trigonal Hf₃SnSe₈ [No. 164] / PBE+D3(BJ) / B0 35 GPa
Sn3Ge3P7N [P-6] / PBEsol / density ρ 3.818 g cm⁻³ / mean nearest-neighbour distance 2.252 Å / lattice parameter along the a axis 10.34 Å / lattice constant c 3.783 Å / mean bond length at the N site for 3-fold coordination 1.880 Å / mean bond length at the P site for 3-fold coordination 2.439 Å
monoclinic InGaO3 [C2/m], (100) surface, 19.4 Å film / PBE / calculated smallest direct gap 1.579 eV [measured: bulk InGaO3 (β-Ga2O3 type, C2/m): band gap = 3.3 eV (approximate)]
anti-CdI2-type Ta₂C, (10-10) face, 5.4 Å slab / PET-OMat-S (machine-learned potential) / E_surf 3.15 J/m2
Fe2P-type BaCl₂, (10-10) face, 20.8 Å slab / TPSS (remark: doubtful: it includes the strain energy of another functional's geometry) / E_surf 0.21 J/m2
monoclinic Bi₂SbAsSeTe₅ [No. 6] / PBE+D4 (remark: doubtful: the gap is so narrow that the bands may be crossed or inverted) / calculated smallest direct gap 0.125 eV
rhombohedral InGa₂Al₂Sb₅ [No. 160], (11-20) face, 6.6 Å slab / PET-OMAD-S (machine-learned potential) / E_surf 0.53 J/m2
Au3Cd2 [C2/m], (001) surface, 14.2 Å film / PBEsol / WF 4.48 eV
monoclinic Fe₂TeS₃ [No. 6] / PBEsol (remark: doubtful: the gap is so narrow that the bands may be inverted) / CBM effective mass 1.83 m₀
monoclinic Bi₄S₃Se₃ [No. 12], ultrathin sheet, 1L / PBE+D3(BJ) / electron affinity (EA) 5.12 eV
orthorhombic SrCuNiAs₂ [No. 22] / PBE / cell volume per atom 18.7 Å³/atom
tetragonal YTiGe [No. 129], neutral Y monovacancy, supercell size: 24 atoms / PBEsol / average outward displacement of the defect's nearest neighbors 0.011 Å / maximum host-atom displacement 0.199 Å